Calculated properties

crystal & symmetry & case & method & remark & result \\
\hline
isolated slab with 8 metal-atom layers built from bulk P42/nmc ZrO$_2$ in the (112) orientation & - & orientation given for a 3.6 × 3.6 × 5.2 Å bulk cell, 2×1 slab cell, adsorbate-free & LDA on r²SCAN+rVV10 geometries & not checked against measurements; it may have no barrier to the lower form; only metastable & surface energy σ (mean of both faces) 1.83 J m-2; ΔE$_{tot}$ w.r.t. the bulk P21/c phase 582.7 meV per cation; magnitude of the vacuum potential step across the slab 0.00 eV \\
cubic V$_3$Ga$_2$N & #213 & cell and coordinates from the r²SCAN meta-GGA & HSE06 + Boltzmann transport with a constant mean free path & not checked against measurements; a lower, magnetic state may exist & transverse orbital magnetoresistance Δρ/ρ at Bλ = 100 T nm (averaged over three axes) 6.0 %; transverse orbital magnetoresistance Δρ/ρ at Bλ = 1000 T nm (averaged over three axes) 130 %; longitudinal orbital magnetoresistance Δρ/ρ at Bℓ = 100 T nm, averaged over three axes 2.1 %; longitudinal orbital magnetoresistance Δρ/ρ at Bℓ = 1000 T nm, averaged over three axes 26 % \\
O interstitial in amorphous In-Ga-Zn-O (In:Ga:Zn = 1:3:2) & - & at a site where it rests at charge 0 as a peroxide ion, with O bonded to Zn at 1.98 Å, Zn at 2.07 Å, and O bonded to Ga at 1.85 Å, Ga at 2.13 Å & r²SCAN & a learned potential made the glass; not checked against measurements, and a related check on crystals missed; the RPA puts such levels lower in energy; one site in one model; includes a lasting rearrangement of the glass & (-2/0) charge transition level below the CBM 0.97 eV \\
phosphorus–oxygen bond rupture in a cluster model of P2O5–SiO2 glass, PO(OH)$_2$-OPO(OH)$_2$, through acid hydrolysis with the H$_3$O⁺ ion in aqueous media & - & extra explicit waters: 3, etchant: 1 M, mechanism: associative & PBE0-D3(BJ)/SMD//B3LYP-D4 & this method missed its lab check; probably too high, as the hydronium must stay beside the bond & Gibbs free energy of activation ΔG‡ at 25 °C for the greatest climb from the reactants or any previously reached minimum 89.9 kJ mol⁻¹; log10 k (Eyring, per bond, k in s⁻¹, 25 °C, 1 M etchant) -3.0 \\
α-cristobalite SiO2(101) with 4.9 single silanols per nm² & - & reaction O-Hf(C5H5)(NMe2)2* + H2O2 → O-Hf(C5H5)(NMe2)(OOH)* + HNMe2 (co-reactant's ligand exchange; following O-H* + HfCp(NMe2)3 → O-Hf(C5H5)(NMe2)2* + HNMe2; the grafted Hf is bonded to one O of the surface), 1.63 nm² cell & HSE06-D3(BJ)//r²SCAN+rVV10 & not checked against measurements & precursor-state adsorption energy before reaction (negative = bound) -0.73 eV; reaction energy ΔE, separated reactants → separated products -0.57 eV; energy of the separated products relative to the separated reactants, at the best site found -0.82 eV; reaction energy ΔE, separated reactants → adsorbed products (before desorption) -1.11 eV; desorption energy of the gaseous product 0.54 eV \\
pristine monoclinic HfO$_2$($\bar{1}$11) & - & reaction Hf* + 2 BCl3(g) → [2 B in Hf's place, with 2 Cl adsorbed]* + HfCl4(g) at a top Hf atom (originally bonded to 6 O), A = 1.31 nm² per surface cell & RPBE//r²SCAN+rVV10 & not checked against measurements & reaction energy of the conversion -3.22 eV \\
amorphous In-Ga-Zn oxide (In:Ga:Zn = 1:3:6) & - & O atom (bonded to 1 In, 1 Ga and 1 Zn; 1.67 Å from the defect) at interstitial H (charge -1; as a hydroxyl; nearest metals Ga at 2.4 Å, Zn at 2.6 Å, In at 2.7 Å, In at 2.7 Å and Zn at 3.0 Å) & HSE06 on r²SCAN geometries & such values missed their lab check; a learned potential made the glass; metals trap two of the electrons, and in HSE06 such forms are almost never as stable as charge +1 & ¹⁷O QCC (C_Q) -4.89 MHz \\
AlCl* + * → Al* + Cl* on Rh(211), with * a surface site & - & - & r²SCAN+rVV10//rev-vdW-DF2 & the same calculation in rev-vdW-DF2 missed its lab check; the slab's lower magnetic state isn't used & reaction barrier measured from the adsorbed reactant 0.46 eV; saddle-point energy with respect to the gaseous reactant -4.23 eV \\
a shorted capacitor of wurtzite Al0.67Sc0.33N (0001) on Pt(111) and under Al(111) & - & 8 cation planes thick, ordered alloy with zigzag chains of the rarer cation, fcc Pt and fcc Al strained to fit the film, abrupt single-domain model, at the top electrode & PBEsol with a finer k-mesh on r²SCAN+rVV10 geometries & the same calculation in r2SCAN+rVV10 missed its lab check; an electrode reconstructed; includes any change in the interface's bonding & change in electron Schottky barrier height on polarization reversal (P away from minus toward the electrode) 0.10 eV \\
an O vacancy with added S near the interface of amorphous Al2O3 on bixbyite In2O3(001) & - & 0.0 Å into the bixbyite In2O3 from interface 1 & HSE & one site in one model; not checked against measurements & passivation reaction energy (negative if exothermic) exchanging atoms with orthorhombic S8 (Fermi level at mid-gap of bixbyite In2O3) -0.09 eV; passivation reaction energy (negative if exothermic) from H2S, releasing H2 (Fermi level at mid-gap of bixbyite In2O3) 0.34 eV \\
BAs & F-43m & slip by 1/2[1-10] on (111), in the shuffle set & r²SCAN & - & magnitude of the slip vector 3.383 Å \\
wurtzite GaN & #186 & interstitial fluorine, charge 0, spin 1/2, about Cs symmetry, nucleus: F with 1 Ga at 1.87 Å and 1 N at 2.14 Å, part of the defect, 2.14 Å from the atom with the most spin & DD-PBE0 on HSE06 geometries & this charge is never the stable one & a$_{iso}$(¹⁹F) 314 MHz; anisotropic hf coupling A$_{aniso}$ of ¹⁹F (A∥ = A$_{iso}$ + 2A_aniso) 152 MHz; spin-up minus spin-down electron count in the atom's Voronoi cell 0.077 electrons \\